When AlMe2Cl adsorbed on bare Si0.5Ge0.5(100), with buckled dimers (p(2×2)) (non-dissociative adsorption, θ = 0.82 nm⁻²) is calculated with r2SCAN+rVV10 (remark: one random arrangement of the alloy; at best metastable, as a reacted form is lower in r2SCAN+rVV10), the min. d(Al–Ge), adsorbate Al to surface Ge is 2.54 Å, the min. d(Cl–Si), adsorbate Cl to surface Si is 2.23 Å, the largest change in Al-Cl bond length on adsorption is 0.339 Å and the largest change in Al-C bond length on adsorption is 0.020 Å.